Calculated properties

the homogeneous gas-phase protolytic reaction between WO(CH3O)Cl3 and CH3OH producing WO(CH3O)2Cl2 and HCl was studied in r2SCAN-D4//ωB97X-D3(BJ) (remark: the same calculation in ωB97M-V missed its lab check on transition metals' reaction enthalpies), where its enthalpy change from reactants to products at 298 K equals -29.8 kJ/mol.
Within r2SCAN-D4//ωB97X-D3(BJ), the gas-phase ligand exchange BH2Br + AlH3 → BH3 + AlH2Br (remark: not checked against measurements) is found to have an enthalpy change from reactants to products at 298 K of -72.0 kJ/mol.
Al(N(CH3)2)3 + PH3 → Al(N(CH3)2)2(PH2) + HN(CH3)2 (gas phase) was studied in r2SCAN-D4//ωB97X-D3(BJ), where its enthalpy change from reactants to products at 298 K equals 34.9 kJ/mol.
the gas-phase ligand exchange WH3Cl2 + SiH4 → WH4Cl + SiH3Cl was studied in PBE0-D3(BJ)//ωB97X-D3(BJ) (remark: not checked against measurements; strong spin-orbit coupling is left out), where its enthalpy change from reactants to products at 298 K equals 66.8 kJ/mol.
the gas-phase protolysis Hf(NH2)3Cl + NH3 → Hf(NH2)4 + HCl was studied in PBE0-D3(BJ)//ωB97X-D3(BJ) (remark: the same calculation in ωB97M-V missed its lab check on transition metals' reaction enthalpies), where its enthalpy change from reactants to products at 298 K equals 113.0 kJ/mol.
Within PW6B95-D3(BJ)//ωB97X-D3(BJ), the gas-phase oxidative-addition pathway from Co(CH2CHCH2)(CO)2 + SiH2Cl2 to Co(CH2CHCH2)(SiH2Cl)Cl(CO)2 (remark: the same calculation in ωB97M-V missed its lab check on transition metals' reaction enthalpies; a species has a lower, rearranged form; the path may end in a higher isomer of the product) is found to have an enthalpy change from reactants to products at 298 K of 14.2 kJ/mol.
the gas-phase protolysis ScCp2Cl + HBr → ScCp2Br + HCl was studied in ωB97M-V//ωB97X-D3(BJ) (remark: this method missed its lab check on transition metals' reaction enthalpies), where its enthalpy change from reactants to products at 298 K equals -5.6 kJ/mol, its reaction Gibbs free energy (T = 100 °C, p = 1 bar) equals -1.7 kJ/mol, its reaction Gibbs free energy (T = 200 °C, p = 1 bar) equals -0.5 kJ/mol, its reaction Gibbs free energy (T = 300 °C, p = 1 bar) equals 0.7 kJ/mol and its reaction Gibbs free energy (T = 400 °C, p = 1 bar) equals 1.9 kJ/mol.
the homogeneous gas-phase protolytic reaction between RhH(CO)4 and PH3 producing Rh(PH2)(CO)4 and H2 was studied in PW6B95-D3(BJ)//ωB97X-D3(BJ) (remark: the same calculation in ωB97M-V missed its lab check on transition metals' reaction enthalpies), where its enthalpy change from reactants to products at 298 K equals 1.1 kJ/mol.
the gas-phase ligand exchange In(CH3)3 + Al(N(CH3)2)3 → In(N(CH3)2)(CH3)2 + Al(N(CH3)2)2(CH3) was studied in r2SCAN-D4//ωB97X-D3(BJ) (remark: not checked against measurements), where its enthalpy change from reactants to products at 298 K equals 32.0 kJ/mol.
Within CCSD(T)//ωB97X-D3(BJ), the gas-phase insertion Ti(CH3)Cl3 + SiCl2 → Ti(SiCl3)(CH3)Cl2 (remark: the same calculation in ωB97M-V missed its lab check on transition metals' reaction enthalpies) is found to have an enthalpy change from reactants to products at 298 K of -51.0 kJ/mol.
Within r2SCAN-D4//ωB97X-D3(BJ), the gas-phase ligand exchange SiH(N(CH3)2)3 + SiH2Cl2 → SiCl(N(CH3)2)3 + SiH3Cl (remark: not checked against measurements) is found to have an enthalpy change from reactants to products at 298 K of -24.5 kJ/mol.
Within ωB97M-V//ωB97X-D3(BJ), the gas-phase oxidative-addition pathway from Mo(CH2CHCHCH2)2 + SiH2Cl2 to Mo(CH2CHCHCH2)2(SiH2Cl)Cl (remark: this method missed its lab check on transition metals' reaction enthalpies) is found to have an enthalpy change from reactants to products at 298 K of -124.0 kJ/mol, a reaction Gibbs free energy (T = 100 °C, p = 1 bar) of -46.9 kJ/mol, a reaction Gibbs free energy (T = 200 °C, p = 1 bar) of -26.2 kJ/mol, a reaction Gibbs free energy (T = 300 °C, p = 1 bar) of -5.7 kJ/mol and a reaction Gibbs free energy (T = 400 °C, p = 1 bar) of 14.7 kJ/mol.
the gas-phase protolysis Co(tmeda)Cl2 + HN(CH3)2 → Co(N(CH3)2)(tmeda)Cl + HCl (tmeda: tetramethylethylenediamine) was studied in ωB97M-V//ωB97X-D3(BJ) (remark: this method missed its lab check on transition metals' reaction enthalpies), where its enthalpy change from reactants to products at 298 K equals 133.6 kJ/mol, its reaction Gibbs free energy (T = 100 °C, p = 1 bar) equals 142.4 kJ/mol, its reaction Gibbs free energy (T = 200 °C, p = 1 bar) equals 145.0 kJ/mol, its reaction Gibbs free energy (T = 300 °C, p = 1 bar) equals 147.4 kJ/mol and its reaction Gibbs free energy (T = 400 °C, p = 1 bar) equals 149.7 kJ/mol.
Within PBE0-D3(BJ)//ωB97X-D3(BJ), the homogeneous gas-phase protolytic reaction between SiHCl3 and CH3CH2OH producing SiHCl2OCH2CH3 and HCl is found to have an enthalpy change from reactants to products at 298 K of -22.3 kJ/mol.
the gas-phase ligand exchange ZrF4 + TiCl4 → ZrClF3 + TiCl3F was studied in PW6B95-D3(BJ)//ωB97X-D3(BJ) (remark: not checked against measurements), where its enthalpy change from reactants to products at 298 K equals 0.6 kJ/mol.
Within ωB97M-V//ωB97X-D3(BJ), the gas-phase ligand exchange Ti(CH3)Cl3 + SiH2Cl2 → TiH(CH3)Cl2 + SiHCl3 (remark: not checked against measurements) is found to have an enthalpy change from reactants to products at 298 K of 88.0 kJ/mol, a reaction Gibbs free energy (T = 100 °C, p = 1 bar) of 83.3 kJ/mol, a reaction Gibbs free energy (T = 200 °C, p = 1 bar) of 82.0 kJ/mol, a reaction Gibbs free energy (T = 300 °C, p = 1 bar) of 80.6 kJ/mol and a reaction Gibbs free energy (T = 400 °C, p = 1 bar) of 79.2 kJ/mol.